First-principles data

low-density amorphous structure of InGaZnO4 at 5.24 grams per cubic centimetre, In atom (neighbours O at 2.02, 2.11, 2.11 and 2.19 Å; nearest metal Ga at 3.12 Å; 1.82 Å from the defect) at an O vacancy with one H 4.1 Å away (charge 0; as H on metal; the missing O was bonded to 2 In and 1 Zn; the metals nearest to the vacant site are In at 1.8 Å, In at 1.9 Å, Zn at 2.2 Å, Zn at 2.5 Å and In at 3.5 Å); HSE06 on r2SCAN geometries (remark: a learned potential made the glass; this form is never the stable one in HSE06); s-orbital spin population in the atom's PAW sphere 0.023 electrons; atomic p spin population (PAW sphere) 0.035 electrons; d spin density integrated over the atom's PAW sphere 0.011 electrons